Within DFT-r2SCAN, Tl$_3$LuCd$_4$Zn$_6$Mn$_2$Sc$_2$S$_{18}$ (space group No. 166) is found to have a modulus of rigidity (G) of 26 GPa and a modulus of elasticity of 68 GPa.
Within r²SCAN+rVV10, AuNbSbTe4 (space group Cc) is found to have a theoretical electronic band gap of 0.00 eV.
Within DFT-r2SCAN, YSi$_5$ (space group No. 2) is found to have an atomic volume of 20.6 Å^3/atom.
Ni$_2$TiSiO$_6$ (space group No. 6) was studied in r²SCAN+U (remark: the magnetic order is undecided), where its maximum atomic magnetic moment μ$_{max}$ equals 1.72 μ_B, its magnetic polarization J equals 0.06 T and its energy by which FM order is favored over the best competing order equals -2 meV per magnetic atom.
CaSiF6 (space group Fm-3m, #225) was studied in r²SCAN+rVV10, where its atomic volume equals 15.1 Å^3/atom.
Within r²SCAN+U, Ti$_8$O$_{13}$ (space group No. 148) is found to have a magnetic moment per atom of 0.00 μB per atom.
LaCr7V6O18 (space group R3) was studied in DFT-HSE06, where its theoretical min. direct gap equals 2.01 eV and its density equals 5.55 g/cm3.
Within DFT-r2SCAN, MnPdGe$_2$ (space group No. 26) is found to have a maximum atomic magnetic moment μ$_{max}$ of 3.22 μ_B, a magnetic polarization J of 0.00 T, an absolute DOS spin polarization at E$_F$ of 0.00 % and an energy by which FM order is favored over the best competing order of -17 meV per magnetic atom.
Ti$_3$W$_4$B$_8$ (space group No. 44) was studied in DFT-r2SCAN, where its magnetic moment per atom equals 0.00 μB per atom.
Within DFT-r2SCAN, V$_2$ZnSn$_2$ (space group No. 57) is found to have a theoretical electronic band gap of 0.00 eV.
Within DFT-r2SCAN, CaCo$_2$O$_4$ (space group No. 91) is found to have a density of 5.07 g/cm3, a formation energy ΔE$_{cp}$ relative to the most competing phases of 125 meV per atom and an energy of cohesion of 5.06 eV per atom.
Within r²SCAN+U, La3TiO6 (space group P-1) is found to have a modulus of rigidity (G) of 40 GPa and a modulus of elasticity of 108 GPa.
Within DFT-r2SCAN, CaHf$_5$Pd (space group No. 12) is found to have an atomic volume of 23.0 Å^3/atom.
LiFe$_6$P$_4$ (space group No. 187) (double counting: fixed, kelvin: 600) was studied in PBEsol+DMFT at 600 K with a fixed double counting, where its minimum of the magnetic-ion character at the VBM and at the CBM (DMFT, 0 if gapless or if the gap is set by a wide band) equals 0.00 %.
C6ON4Se4 (space group Cm) was studied in HSE06+D3, where its magnetic moment per atom equals 0.00 μB per atom.
Li$_6$NI$_3$ (space group No. 225) was studied in diffusion Monte Carlo on cohesion (with LDA's fixed nodes, against r²SCAN), where its ΔE$_{coh}$ (DMC − DFT) equals 0.07 eV per atom.